compound & space group & system & functional & surface energy γ [J/m2] & expt. \\
\hline
PtNiSi2(0 1 0) surface & Pmn21 & 10.7 Å film & DFT (PBE) & 1.81 & - \\
YScN2 & P4/mmm & (110) surface, 21.3 Å film & SevenNet-l3i5 (machine-learned potential) & 0.84 & - \\
fluorite strontium fluoride(1 1 0) surface & - & 8.0 Å film & DFT-LDA & 0.70 & SrF2 (fluorite, Fm-3m): surface energy = 0.42 J/m² (controlled cleavage) \\
Ni3Sn4 & C2/m & (001) surface, 15.0 Å film & DFT (PBEsol) & 1.09 & - \\